According to rev-vdW-DF2, SrCa8Pd6(0001) (space group R-3) (12.0-Å-thick slab) (remark: doubtful: it includes the strain energy of another functional's geometry) has an E_surf of 0.58 J m-2.
According to r²SCAN, Cu substituting for Ir (next to 12 Ir) in RuIr3 (space group P-6m2) (1 in 27) has a lattice parameter a of 2.722 Å, a c-axis length of 8.726 Å, an average distance from the impurity site to the 12 nearest atoms of 2.721 Å and a volume change per atom of -0.380 %.
At the HSE06 level, Sr2PtNiO6 (space group R-3) shows an average DOS within approximately ±0.4 eV of the Fermi level of 0.082 states/eV per atom.
According to r²SCAN, Al7P3As3Sb (space group Imm2) has a lattice parameter a of 4.004 Å, a unit-cell edge length b of 4.004 Å and a c-axis length of 39.61 Å.
At the LDA level, a sheet of TaNbAgS4 (space group P3m1) (2 layers) (remark: doubtful) shows a work function of 6.02 eV.
At the r²SCAN level, Pd substituting for Ni (next to 2 Au and 10 Ni) in Ni8Au (space group I4/mmm) (4.17% Pd) shows a lattice parameter a of 7.617 Å, a c-axis length of 3.581 Å, an average distance from the impurity site to the 12 nearest atoms of 2.585 Å and a volume change per atom of 1.776 %.
According to r²SCAN, silver aluminum diselenide (AgAlSe2) (space group P-4m2) has a lattice parameter a of 3.940 Å and a c-axis length of 6.336 Å.
At the PBEsol level, a neutral vacancy on the Pd sublattice (VPd) in YPdGa2Al4 (space group P4/mmm) (supercell of 32 atoms) shows an average DOS within approximately ±0.4 eV of the Fermi level of 0.257 states/eV per atom.
At the HSE06 level, MnCo3Al4 (space group P4/mmm) (remark: doubtful: it includes the strain energy of another functional's geometry) shows a heat of formation of -0.36 eV/atom.
According to rev-vdW-DF2, Ta2WTe4S2 (space group Cm) (remark: doubtful: the cell and its end members may not have kept one structure) has an enthalpy of mixing ΔH_mix from the C2/m end members Ta2WTe6 and Ta2WS6 of 11.71 meV per atom.
According to HSE06, a (100) film of HfNb2Si2 (about 10 Å thick (on the ordered crystal's own axes), with Zr for the outermost Nb) has an average DOS within approximately ±0.2 eV of the Fermi level of 0.440 states/eV per atom.
According to PBEsol, YGaGe(11-20) (space group P3m1) (4.1-Å-thick slab) has an average DOS within approximately ±0.2 eV of the Fermi level of 0.616 states/eV per atom.
At the HSE12s level, Sr2AgCu3P4 (space group P-4m2) shows an average DOS within approximately ±0.4 eV of the Fermi level of 0.283 states/eV per atom.
At the PBEsol level, a Ga substitutional on Mg (GaMg) in Mg2InSbN4 (space group Pmn21) (1/16 substitution) shows a calculated largest gap near EF of 1.007 eV and a calculated gap between the highest occupied and lowest unoccupied levels of 0.000 eV.
According to r²SCAN, CoGaSn (space group Ima2) has a density ρ of 8.576 g/cc, a mean nearest-neighbour distance of 2.566 Å, a lattice parameter a of 5.222 Å, a unit-cell edge length b of 6.062 Å, a c-axis length of 6.052 Å and an average distance from Sn to its 15 nearest neighbors of 3.019 Å.
At the r²SCAN level, ordered Cd0.25Zn0.75Se (space group P-4m2) shows a lattice parameter a of 4.073 Å and a c-axis length of 11.65 Å.